DFT-r2SCAN predicts that Mg6Pd10Ag intermetallic (No. 162) has an ε2 at 0.5 eV excluding the intraband (Drude) term of 56, an ε2 at 0.75 eV excluding the intraband (Drude) term of 47, an ε2 at 1 eV excluding the intraband (Drude) term of 31, an ε2 at 1.25 eV excluding the intraband (Drude) term of 26, an ε2 at 1.5 eV excluding the intraband (Drude) term of 19 and an ε2 at 2 eV excluding the intraband (Drude) term of 14.
DFT-r2SCAN predicts that Hf2Pd9Al intermetallic (No. 123) has an ε2 at 0.5 eV excluding the intraband (Drude) term of 26, an ε2 at 0.75 eV excluding the intraband (Drude) term of 19, an ε2 at 1 eV excluding the intraband (Drude) term of 13, an ε2 at 1.25 eV excluding the intraband (Drude) term of 14, an ε2 at 1.5 eV excluding the intraband (Drude) term of 19 and an ε2 at 2 eV excluding the intraband (Drude) term of 38.
DFT-r2SCAN predicts that La6Zn5 intermetallic (No. 71) has an ε2 at 0.5 eV excluding the intraband (Drude) term of 80, an ε2 at 0.75 eV excluding the intraband (Drude) term of 41, an ε2 at 1 eV excluding the intraband (Drude) term of 27, an ε2 at 1.25 eV excluding the intraband (Drude) term of 28, an ε2 at 1.5 eV excluding the intraband (Drude) term of 27 and an ε2 at 2 eV excluding the intraband (Drude) term of 20.
DFT-r2SCAN predicts that yttrium palladium platinum boride (Y2Pd4Pt2B) (No. 139) has an ε2 at 0.5 eV excluding the intraband (Drude) term of 58, an ε2 at 0.75 eV excluding the intraband (Drude) term of 39, an ε2 at 1 eV excluding the intraband (Drude) term of 27, an ε2 at 1.25 eV excluding the intraband (Drude) term of 23, an ε2 at 1.5 eV excluding the intraband (Drude) term of 21 and an ε2 at 2 eV excluding the intraband (Drude) term of 21.
DFT-r2SCAN gives rhodium iridium oxide (RhIrO4) (No. 65) an ε2 at 3 eV excluding the intraband (Drude) term of 7.8 and an ε2 at 5 eV excluding the intraband (Drude) term of 4.1.
DFT-r2SCAN gives ScIrPdAl intermetallic (No. 216) an ε2 at 0.5 eV excluding the intraband (Drude) term of 30, an ε2 at 0.75 eV excluding the intraband (Drude) term of 39, an ε2 at 1 eV excluding the intraband (Drude) term of 41, an ε2 at 1.25 eV excluding the intraband (Drude) term of 17, an ε2 at 1.5 eV excluding the intraband (Drude) term of 9.6 and an ε2 at 2 eV excluding the intraband (Drude) term of 9.1.
DFT-r2SCAN predicts that Ca4AuGa intermetallic (No. 15) has an ε2 at 3 eV excluding the intraband (Drude) term of 3.5 and an ε2 at 5 eV excluding the intraband (Drude) term of 4.5.
DFT-r2SCAN predicts that Mn4Co3Rh intermetallic (No. 139) has an ε2 at 3 eV excluding the intraband (Drude) term of 23 and an ε2 at 5 eV excluding the intraband (Drude) term of 7.1.
r²SCAN+rVV10 predicts that SrAu2Bi4 intermetallic (No. 65) has an ε2 at 0.5 eV excluding the intraband (Drude) term of 105, an ε2 at 0.75 eV excluding the intraband (Drude) term of 59, an ε2 at 1 eV excluding the intraband (Drude) term of 45, an ε2 at 1.25 eV excluding the intraband (Drude) term of 38, an ε2 at 1.5 eV excluding the intraband (Drude) term of 25 and an ε2 at 2 eV excluding the intraband (Drude) term of 12.
DFT-r2SCAN predicts that dysprosium copper germanide (Dy3Cu4Ge4) (No. 71) has an ε2 at 0.5 eV excluding the intraband (Drude) term of 36, an ε2 at 0.75 eV excluding the intraband (Drude) term of 21, an ε2 at 1 eV excluding the intraband (Drude) term of 14, an ε2 at 1.25 eV excluding the intraband (Drude) term of 14, an ε2 at 1.5 eV excluding the intraband (Drude) term of 16 and an ε2 at 2 eV excluding the intraband (Drude) term of 18.
DFT-r2SCAN gives Sc2MgCSb (P4/mmm) an ε2 at 0.5 eV excluding the intraband (Drude) term of 11, an ε2 at 0.75 eV excluding the intraband (Drude) term of 8.2, an ε2 at 1 eV excluding the intraband (Drude) term of 8.9, an ε2 at 1.25 eV excluding the intraband (Drude) term of 10, an ε2 at 1.5 eV excluding the intraband (Drude) term of 12 and an ε2 at 2 eV excluding the intraband (Drude) term of 11.
DFT-r2SCAN predicts that Mg2Pd2In (Fdd2) has an ε2 at 3 eV excluding the intraband (Drude) term of 7.8 and an ε2 at 5 eV excluding the intraband (Drude) term of 5.0.
DFT-r2SCAN gives BaLaAu2Zn2 intermetallic (No. 164) an ε2 at 3 eV excluding the intraband (Drude) term of 4.2 and an ε2 at 5 eV excluding the intraband (Drude) term of 7.9.
DFT-r2SCAN predicts that BaPt4Sn12 intermetallic (No. 204) has an ε2 at 3 eV excluding the intraband (Drude) term of 16 and an ε2 at 5 eV excluding the intraband (Drude) term of 6.3.
DFT-r2SCAN gives Ba3Zn2Sn3 (Cmcm) an ε2 at 0.5 eV excluding the intraband (Drude) term of 6.3, an ε2 at 0.75 eV excluding the intraband (Drude) term of 12, an ε2 at 1 eV excluding the intraband (Drude) term of 18, an ε2 at 1.25 eV excluding the intraband (Drude) term of 22, an ε2 at 1.5 eV excluding the intraband (Drude) term of 22 and an ε2 at 2 eV excluding the intraband (Drude) term of 25.
DFT-r2SCAN predicts that La2Ir3Ga5 (Ibam) has an ε2 at 3 eV excluding the intraband (Drude) term of 14 and an ε2 at 5 eV excluding the intraband (Drude) term of 11.
DFT-r2SCAN gives zirconium tin sulfide (ZrSnS2) (No. 166) an ε2 at 0.5 eV excluding the intraband (Drude) term of 15, an ε2 at 0.75 eV excluding the intraband (Drude) term of 17, an ε2 at 1 eV excluding the intraband (Drude) term of 15, an ε2 at 1.25 eV excluding the intraband (Drude) term of 10, an ε2 at 1.5 eV excluding the intraband (Drude) term of 11 and an ε2 at 2 eV excluding the intraband (Drude) term of 6.1.
DFT-r2SCAN predicts that Sc4RhPt2Zn intermetallic (No. 166) has an ε2 at 0.5 eV excluding the intraband (Drude) term of 92, an ε2 at 0.75 eV excluding the intraband (Drude) term of 54, an ε2 at 1 eV excluding the intraband (Drude) term of 30, an ε2 at 1.25 eV excluding the intraband (Drude) term of 17, an ε2 at 1.5 eV excluding the intraband (Drude) term of 10 and an ε2 at 2 eV excluding the intraband (Drude) term of 7.3.
r²SCAN+rVV10 predicts that C8H7Cl4N2O2 (P21/m) has an ε2 at 3 eV excluding the intraband (Drude) term of 3.3 and an ε2 at 5 eV excluding the intraband (Drude) term of 1.7.
DFT-r2SCAN predicts that PdAgZn3 intermetallic (No. 11) has an ε2 at 0.5 eV excluding the intraband (Drude) term of 74, an ε2 at 0.75 eV excluding the intraband (Drude) term of 36, an ε2 at 1 eV excluding the intraband (Drude) term of 22, an ε2 at 1.25 eV excluding the intraband (Drude) term of 18, an ε2 at 1.5 eV excluding the intraband (Drude) term of 15 and an ε2 at 2 eV excluding the intraband (Drude) term of 11.
r²SCAN+rVV10 predicts that Y2ZnBi4 intermetallic (No. 115) has an ε2 at 0.5 eV excluding the intraband (Drude) term of 46, an ε2 at 0.75 eV excluding the intraband (Drude) term of 21, an ε2 at 1 eV excluding the intraband (Drude) term of 17, an ε2 at 1.25 eV excluding the intraband (Drude) term of 15, an ε2 at 1.5 eV excluding the intraband (Drude) term of 16 and an ε2 at 2 eV excluding the intraband (Drude) term of 18.
DFT-r2SCAN gives CaAg3In3 (Pmmn) an ε2 at 0.5 eV excluding the intraband (Drude) term of 120, an ε2 at 0.75 eV excluding the intraband (Drude) term of 78, an ε2 at 1 eV excluding the intraband (Drude) term of 51, an ε2 at 1.25 eV excluding the intraband (Drude) term of 35, an ε2 at 1.5 eV excluding the intraband (Drude) term of 25 and an ε2 at 2 eV excluding the intraband (Drude) term of 15.
DFT-r2SCAN gives NbRhAuZn (P4mm) an ε2 at 0.5 eV excluding the intraband (Drude) term of 67, an ε2 at 0.75 eV excluding the intraband (Drude) term of 37, an ε2 at 1 eV excluding the intraband (Drude) term of 49, an ε2 at 1.25 eV excluding the intraband (Drude) term of 47, an ε2 at 1.5 eV excluding the intraband (Drude) term of 30 and an ε2 at 2 eV excluding the intraband (Drude) term of 23.
DFT-r2SCAN predicts that Ti3ZnGa2 (P4/mmm) has an ε2 at 3 eV excluding the intraband (Drude) term of 14 and an ε2 at 5 eV excluding the intraband (Drude) term of 11.
DFT-r2SCAN gives Cu2Ag5Zn4 intermetallic (No. 12) an ε2 at 0.5 eV excluding the intraband (Drude) term of 85, an ε2 at 0.75 eV excluding the intraband (Drude) term of 41, an ε2 at 1 eV excluding the intraband (Drude) term of 25, an ε2 at 1.25 eV excluding the intraband (Drude) term of 18, an ε2 at 1.5 eV excluding the intraband (Drude) term of 14 and an ε2 at 2 eV excluding the intraband (Drude) term of 7.5.
DFT-r2SCAN gives YV6Sn4Ge2 (P6/mmm) an ε2 at 0.5 eV excluding the intraband (Drude) term of 43, an ε2 at 0.75 eV excluding the intraband (Drude) term of 31, an ε2 at 1 eV excluding the intraband (Drude) term of 27, an ε2 at 1.25 eV excluding the intraband (Drude) term of 23, an ε2 at 1.5 eV excluding the intraband (Drude) term of 24 and an ε2 at 2 eV excluding the intraband (Drude) term of 21.
DFT-r2SCAN predicts that lanthanum gold germanide (La3Au2Ge4) (No. 12) has an ε2 at 0.5 eV excluding the intraband (Drude) term of 32, an ε2 at 0.75 eV excluding the intraband (Drude) term of 28, an ε2 at 1 eV excluding the intraband (Drude) term of 25, an ε2 at 1.25 eV excluding the intraband (Drude) term of 24, an ε2 at 1.5 eV excluding the intraband (Drude) term of 23 and an ε2 at 2 eV excluding the intraband (Drude) term of 17.
DFT-r2SCAN gives ScTiIrGa (P4mm) an ε2 at 3 eV excluding the intraband (Drude) term of 14 and an ε2 at 5 eV excluding the intraband (Drude) term of 12.
DFT-r2SCAN gives BaPt2In2 intermetallic (No. 15) an ε2 at 3 eV excluding the intraband (Drude) term of 9.0 and an ε2 at 5 eV excluding the intraband (Drude) term of 4.3.
DFT-r2SCAN gives barium lutetium oxide (Ba3Lu2O7) (No. 139) an ε2 at 0.5 eV excluding the intraband (Drude) term of 17, an ε2 at 0.75 eV excluding the intraband (Drude) term of 14, an ε2 at 1 eV excluding the intraband (Drude) term of 8.6, an ε2 at 1.25 eV excluding the intraband (Drude) term of 5.0, an ε2 at 1.5 eV excluding the intraband (Drude) term of 3.2 and an ε2 at 2 eV excluding the intraband (Drude) term of 0.82.
DFT-r2SCAN predicts that calcium magnesium bismuth nitride (Ca2MgBiN) (No. 123) has an ε2 at 3 eV excluding the intraband (Drude) term of 12 and an ε2 at 5 eV excluding the intraband (Drude) term of 11.
DFT-r2SCAN gives strontium palladium phosphide (Sr2Pd12P7) (No. 147) an ε2 at 3 eV excluding the intraband (Drude) term of 6.7 and an ε2 at 5 eV excluding the intraband (Drude) term of 6.8.